Calculated properties

crystal  space group  case  method  remark  lowest stable q [e]
HfZrO4  Pc, No. 7  pair made of a Zr vacancy defect and W replacing Hf, alloy in an ordered configuration  HSE06  some electrons of W_Hf–v_Zr(-8) may be the host's own; W_Hf–v_Zr(-8) may not be converged; the host may rearrange around W_Hf–v_Zr(-8); a level of W_Hf–v_Zr may be missing; shallow levels aren't counted  -8
low quartz (SiO2)  -  interstitial Li atom  HSE06  the host may rearrange around Li_i(-1); shallow levels aren't counted  -1